crystal  space group  system  theory  remark  lowest empty surface level below the bottom of the conduction band [eV]  direction-averaged surface stress (tensile positive) [N/m]
HfTiO₄(010) surface  Cmmm, #65  O termination above HfTiO₂  r2SCAN meta-GGA  -  0.13  1.5
Ba₂TmNbO₆(111) surface  Fm-3m, #225  half a layer of Tm termination above BaO₃  r2SCAN meta-GGA  4f levels left out  1.51  0.0
LaNiB₃O₇(001) surface  Cmme, #67  half a layer of B termination above 2 B and 5 O  r²SCAN+U  -  1.30  3.6
Ca₂Sb₂S₅(10-1) surface  P2₁/c, #14  Ca termination above S  r²SCAN+rVV10  -  0.14  0.4
K₂AgBi(110) surface  Cmcm, #63  K termination above Bi  r²SCAN+rVV10  -  0.10  0.0
Ba₃ZnO₄(10-11) surface  R-3c, #167  half a layer of O termination above Ba  r2SCAN meta-GGA  -  0.15  -0.4
Sr₃TiO₅(111) surface  I4/mcm, #140  half a layer of Sr₂Ti₂ termination above SrO₃  r2SCAN meta-GGA  -  2.25  0.1
Mg₃VO₄(201) surface  Cmmm, #65  Mg₃VO₄ termination above Mg₃VO₄  r²SCAN+U  -  1.31  3.1
Ca₃SiO(210) surface  Pm-3m, #221  half a layer of CaSi termination above Ca₂O  r2SCAN meta-GGA  -  0.14  0.2
Sr3LaRhO6  R-3c  (10-11) surface, ending in half a plane of Rh over O  r2SCAN meta-GGA  -  1.56  -0.3
C24H26Cd2N4O10  P-1  (010) surface, ending in H (out of HO) over H (out of CH2O2), CH (out of CH2), H (out of CH2), Cd, CHO2 (out of CH2O2), O (out of HO) and HN  r²SCAN+rVV10  -  0.14  0.2
Cu2Mn3O8  C2/m  (100) surface, ending in Cu over 2 O  r²SCAN+U  -  0.47  -1.8